Computed values

compound & case & method & result \\
\hline
product complex of the gas-phase protolysis Ru(C2H5)Cp(CO)2 + CH3OH → Ru(C2H5)(CH3O)(CO)2 + CpH & calculated as a singlet & ωB97X-D3(BJ) & Ru-C distance (bond that the reaction breaks) 2.35 Å; Ru-C Mayer bond order (bond that the reaction breaks) 0.76; H-O distance (bond that the reaction breaks) 2.45 Å; H-O Mayer bond order (bond that the reaction breaks) 0.00; Ru-O distance (bond that the reaction forms) 2.01 Å; Ru-O Mayer bond order (bond that the reaction forms) 0.69 \\
reactant complex of the gas-phase reaction Ru(EtCp)(dmpd) + Si(OH)(NH2)3 → Ru(OSi(NH2)3)(EtCp) + Hdmpd & singlet; second reactant: a molecular model of a silanol on nitride; surface modeled: silicon nitride; Hdmpd: 2,4-dimethyl-1,3-pentadiene, dmpd: 2,4-dimethylpentadienyl & ωB97X-D3(BJ) & Ru-C distance (bond that the reaction breaks) 2.14 Å; Ru-C Mayer bond order (bond that the reaction breaks) 2.96; H-O distance (bond that the reaction breaks) 0.97 Å; H-O Mayer bond order (bond that the reaction breaks) 0.84; Ru-O distance (bond that the reaction forms) 3.62 Å; Ru-O Mayer bond order (bond that the reaction forms) 0.03 \\
the product complex of the gas-phase reaction Ru(C2H5)Cp(CO)2 + SiH(OSiH3)3 → RuHCp(CO)2 + Si(OSiH3)3(CH2CH3) & singlet; second reactant: a molecular model of a hydride; surface modeled: silica & ωB97X-D3(BJ) & Ru-C distance (bond that the reaction breaks) 4.20 Å; Ru-C Mayer bond order (bond that the reaction breaks) 0.00; Si-H distance (bond that the reaction breaks) 3.00 Å; Si-H Mayer bond order (bond that the reaction breaks) 0.00; Ru-H distance (bond that the reaction forms) 1.58 Å; Ru-H Mayer bond order (bond that the reaction forms) 0.81 \\
gaseous Ru(CO)4(PF3)⁺ & doublet, cation of: tetracarbonyl(trifluorophosphine)ruthenium & ωB97X-D3(BJ) & Ru-C distance (center to ligand) 1.991 Å; Ru-P distance 2.249 Å; smallest C-Ru-C angle 89 degrees; largest C-Ru-C angle 170 degrees; C-Ru-P angle 95 degrees \\
gas-phase silylation Ru(EtCp)(dmpd) + SiH4 → Ru(SiH3)(dmpd) + EtCpH & EtCpH: 1-ethylcyclopentadiene, dmpd: 2,4-dimethylpentadienyl & ωB97X-D3(BJ) & Ru-C distance (reacting bond in the first reactant) 2.18 Å; Ru-C Mayer bond order (reacting bond in the first reactant) 2.23; Hirshfeld charge on the Ru in the first reactant 0.34 e; H-Si distance (reacting bond in the second reactant) 1.48 Å; H-Si Mayer bond order (reacting bond in the second reactant) 0.96 \\
gas-phase reaction Ru(C2H5)Cp(CO)2 + Si(OH)(CH3)(OSiH3)2 → Ru(OSi(CH3)(OSiH3)2)Cp(CO)2 + C2H6 & second reactant: a molecular model of a silanol beside a methyl; surface modeled: a low-k organosilicate & ωB97X-D3(BJ) & Ru-C distance (reacting bond in the first reactant) 2.13 Å; Ru-C Mayer bond order (reacting bond in the first reactant) 0.91; Hirshfeld charge on the Ru in the first reactant 0.33 e; H-O distance (reacting bond in the second reactant) 0.96 Å; H-O Mayer bond order (reacting bond in the second reactant) 0.93 \\
the transition state of the gas-phase ligand exchange Ru(C2H5)Cp(CO)2 + Si2H6 → RuHCp(CO)2 + CH3CH2SiH2SiH3 & singlet path & ωB97X-D3(BJ) & Ru-C distance (breaking bond) 2.31 Å; Ru-C Mayer bond order (breaking bond) 0.41; Si-H distance (breaking bond) 2.05 Å; Si-H Mayer bond order (breaking bond) 0.18; Ru-H distance (forming bond) 1.56 Å; Ru-H Mayer bond order (forming bond) 0.74 \\
transition state of the gas-phase ligand exchange RuCp2 + AlH3 → RuHCp + AlH2Cp & singlet PES, step 1/2 & ωB97X-D3(BJ) & Ru-C distance (bond that the reaction breaks) 2.16 Å; Ru-C Mayer bond order (bond that the reaction breaks) 1.65; Al-H distance (bond that the reaction breaks) 1.61 Å; Al-H Mayer bond order (bond that the reaction breaks) 0.76; Ru-H distance (bond that the reaction forms) 2.21 Å; Ru-H Mayer bond order (bond that the reaction forms) 0.18 \\